Calculated properties

Calculations on Zr2InB2 [Cmmm] with r2SCAN meta-GGA yield an ε′(633 nm) of 9.8 and an imaginary permittivity ε″ at 633 nm of 24.